Simulation summary

Calculations on MnRhTiSe4 (space group Cm) (at 300 K) with DFT-r2SCAN yield a phonon frequency below which 50% of the heat is carried for a grain size of 100 nm of 55 cm-1 and a phonon frequency below which 90% of the heat is carried for a grain size of 100 nm of 122 cm-1. Calculations on RbHoS2 (space group R-3m) (at 300 K) with r2SCAN+rVV10 yield a phonon frequency below which 50% of the heat is carried for a grain size of 100 nm of 65 cm-1 and a phonon frequency below which 90% of the heat is carried for a grain size of 100 nm of 118 cm-1. Calculations on colquiriite-type LiSAF (temp. 300 K) with DFT-r2SCAN yield a phonon frequency below which 50% of the heat is carried for a grain size of 100 nm of 60 cm-1 and a phonon frequency below which 90% of the heat is carried for a grain size of 100 nm of 163 cm-1. Calculations on ordered ZnGeAs0.5P1.5 (space group C2, monoclinic) (temp. 600 K) with DFT-r2SCAN yield a phonon frequency below which 50% of the heat is carried for a grain size of 100 nm of 70 cm-1 and a phonon frequency below which 90% of the heat is carried for a grain size of 100 nm of 151 cm-1. With r2SCAN+U, we obtain for zirconium vanadium oxide (ZrVO4) (space group C2/m, monoclinic) (temp. 600 K) a phonon frequency below which 50% of the heat is carried for a grain size of 100 nm of 82 cm-1 and a phonon frequency below which 90% of the heat is carried for a grain size of 100 nm of 470 cm-1. Calculations on strontium calcium magnesium selenide (Sr2CaMgSe4) (space group P2/m, monoclinic) (temp. 600 K) with r2SCAN+rVV10 yield a phonon frequency below which 50% of the heat is carried for a grain size of 100 nm of 62 cm-1 and a phonon frequency below which 90% of the heat is carried for a grain size of 100 nm of 139 cm-1. With r2SCAN+rVV10, we obtain for C2H13B11KNO (space group C2/m, monoclinic) (temp. 300 K) a phonon frequency below which 50% of the heat is carried for a grain size of 100 nm of 42 cm-1 and a phonon frequency below which 90% of the heat is carried for a grain size of 100 nm of 96 cm-1. With r2SCAN+U, we obtain for cobalt manganese titanium oxide (CoMn2TiO6) (space group R3, rhombohedral) (temp. 600 K) a phonon frequency below which 50% of the heat is carried for a grain size of 100 nm of 96 cm-1 and a phonon frequency below which 90% of the heat is carried for a grain size of 100 nm of 243 cm-1.